Within DFT (r2SCAN), the (111) face of Au3Zn (Pm-3m, cubic) (remark: on (111), O next to Zn, H to Au) is found to have an energy barrier for H2O dissociation from the molecularly adsorbed state (r²SCAN) of 1.17 eV, a kinetic barrier to dissociative adsorption of H2O gas with the r2SCAN meta-GGA of 0.70 eV, a r2SCAN energy of H2O fragments coadsorbed on neighboring sites of 0.43 eV and a r2SCAN TS energy for H2O dissociation relative to the gas-phase molecule and clean surface of 0.702 eV.